compound, method, shortest distance to an H atom at the most stable adsorption site [Å], "perpendicular height over the clean surface's highest atom, in the most favorable site [Å]", Bader charge in the ground-state adsorption site [e], "absolute value of the Hirshfeld-projected spin moment on the adatom, most stable site [μB]"
single Mn adatom on diamond(111) with one H on each top C atom, r2SCAN+rVV10, 3.16, 2.82, 0.04, 5.02